- LiTaO₃ (#161), LiNbO3-type structure, in compression along [0001], other stresses relaxed: r²SCAN true stress in compression at 12% strain 28.4 GPa
- SiO₂ (#152), α-quartz structure, in compression along [0001], other stresses relaxed: r²SCAN (remark: past the first instability in r2SCAN) true stress in compression at 24% strain 15.8 GPa